- Ca₂SrTeO₆ (space group R3̄): PBEsol bulk elastic modulus 105 GPa
- WOI₄ (space group I4/m): vdW-DF2 bulk elastic modulus 22 GPa